DFT results

(100)-oriented PbZr3Si4O16 surface (space group P-4m2)
functional: r²SCAN+rVV10
ionisation energy I at the semilocal level: 8.15 eV
semilocal EA: 5.80 eV

DyMnSi (space group Pnma)
functional: DFT-r2SCAN
ρ_calc: 7.17 g/cc
DOS at the Fermi level: 0.73 per eV per atom

MgSnI4 (magnesium tin iodide) (space group C2/m)
functional: DD-r²SCANH with spin-orbit coupling
computed E_g: 3.0 eV

beta-trigermanium tetranitride
functional: DFT-HSE06
computed minimum direct band gap: 3.76 eV

Ba2CaF6 (barium calcium fluoride) (space group P-3)
functional: r²SCAN+rVV10
energy relative to competing phases: 23 meV atom⁻¹

CrRhSb (chromium rhodium antimonide) (space group Pnma)
functional: DFT-r2SCAN
ΔE_f: -0.2 eV/atom

(11-20)-oriented intermetallic Ba3Ir2Ga surface (space group P63/mmc)
functional: DFT-r2SCAN
electron work function: 2.5 eV

HgGa2S4 (space group I-42m)
functional: HSE06+D3
computed E_g: 2.6 eV
experiment: HgGa2S4 (I-4): band gap = 2.84 eV (300 K, same data interpreted as direct gap, unpolarized, optical measurements)

SiGe:Ga (5% Ge, N_Ga = 10^17.2 cm⁻³, T_growth = 450 °C)
functional: VASP (PBEsol)
log10 of the free hole concentration p in cm⁻³: 17.18
acceptor binding energy: 0.0348 eV

Hf2Ga3Sb (space group Cmcm)
functional: DFT-r2SCAN
ΔE_f: -0.5 eV/atom

HgCrO4 (space group Cmcm)
functional: r²SCAN+rVV10
computed E_g: 1.7 eV

intermetallic CuGaAl (space group R-3m)
functional: DFT-r2SCAN
total magnetic moment per atom: 0.0 Bohr magnetons per atom

Si(111) terminated with 2/3 Cl and 1/3 CN under −2% strain
functional: our DFT code (LDA)
ΔE_graft: -0.478 eV per site
electron affinity: 6.57 eV

SiGe:Ga (14% Ge, N_Ga = 10^19.5 cm⁻³, T_growth = 800 °C)
functional: our DFT code (r²SCAN)
log10 of the free hole concentration p in cm⁻³: 19.50
dopant supersaturation: -0.256 eV

CaCeBi2O6 (calcium cerium bismuth oxide) (space group C2/m), element: O, temperature: 1200, vacancies: 2
functional: PET-OMat, by classical dynamics
activation energy of oxygen self-diffusion with 2% vacancies on the oxygen sublattice from molecular dynamics with a universal machine-learning interatomic potential: 0.72 eV

HO–Si(O)(O)–O–Si–CH3 dimers at +1% strain
functional: DFT-PBE
destabilization energy from strain and crowding: 0.27 eV per dimer
ionization energy: 4.32 eV

KAlS2 (potassium aluminum sulfide) (space group I4/mcm)
functional: DFT-r2SCAN
total magnetic moment per atom: 0.0 Bohr magnetons per atom

Na2PtH6 (sodium platinum hydride) (space group Fm-3m), calcium atom occupying a sodium lattice site (CaNa)
functional: a hydrogen-like model (on r²SCAN's band mass)
donor ionization energy (HSE06): 0.10 eV
distance of the deepest charge transition level from the closer band edge, calculated with HSE06: 0.10 eV

orthorhombic dinickel silicide, carbon interstitial (C(i))
functional: DFT-r2SCAN
C binding energy (one added atom): -2.76 eV
relaxation volume of one C interstitial: 8.8 Å^3
change in total magnetic moment of the cell on adding one C atom: 0.00 μ_B

Ra3Ac4O9 (radium actinium oxide) (space group R3)
functional: DFT-r2SCAN
volume: 22 Å³/atom

Ti6N7 (space group Cmmm)
functional: DFT-r2SCAN
total magnetic moment per atom: 0.0 Bohr magnetons per atom

BaPbP (barium lead phosphide) (space group P4/nmm), (001) facet
functional: DFT-r2SCAN
surface energy: 0.4 J m-2

AcAlSi (actinium aluminum silicide) (space group P-6m2)
functional: DFT-r2SCAN
total magnetic moment per atom: 0.0 Bohr magnetons per atom

BaPb4Cl10 (barium lead chloride) (space group R-3m)
functional: r²SCAN+rVV10
ΔE_f: -1.7 eV/atom

CuZnBr3 (copper zinc bromide) (space group C222)
functional: r²SCAN+rVV10
ρ_calc: 4.79 g/cc
energy relative to competing phases: 19 meV atom⁻¹
atomisation energy per atom: 2.78 eV/atom

Ru: the Ru(0001) surface with 1 F and 2 H added, structure dbb4d5
functional: our DFT code (PBEsol)
E_rel (start = 0): -3.80 eV

ice VIII (H2O) (space group I41/amd)
functional: evGW0
computed E_g: 10.0 eV
experiment: H2O (ice, P63/mmc): optical gap = 7.4 eV (ultraviolet absorption edge)

TiMoRu2P2 (titanium molybdenum ruthenium phosphide) (space group P21/m)
functional: DFT-PBEsol
total magnetic moment per atom: 0.0 Bohr magnetons per atom

LiPdH (lithium palladium hydride) (space group P4/mmm)
functional: DFT-PBEsol
volume: 10 Å³/atom

H3C–Si(O)–Si–OCH3 surface dimer under +1% strain
functional: DFT-PBE
destabilization energy from strain and crowding: 1.14 eV per dimer
ionization energy: 4.13 eV

half-Heusler LuNiBi (space group F-43m)
functional: r²SCAN+rVV10
ΔE_f: -0.7 eV/atom

Si: silicon with 1 C and 2 N added, and 1 Si removed, structure ec7232
functional: our DFT code (PBEsol)
E_rel (start = 0): -1.62 eV